Calculated properties

r²SCAN run on Cu12Al3Ti [No. 42], +1% [100] uniaxial strain, lateral dimensions fixed finished: mean nearest-neighbor separation = 2.536 Å, shortest Cu nearest-neighbour distance = 2.507 Å, maximum first-shell bond length around copper = 2.666 Å
SCAN run on AgPd4Mo [No. 47], +2.4% (010) biaxial strain finished: computed energy band gap = 0.00 eV
PBE0+SOC run on Ti2CaBaO6 [No. 25] finished: computed minimum vertical band gap = 4.734 eV
GGA-PBEsol run on CsRb3S2 [P-4m2] (remark: without LO-TO splitting) finished: top zone-centre optical mode = 178 cm⁻¹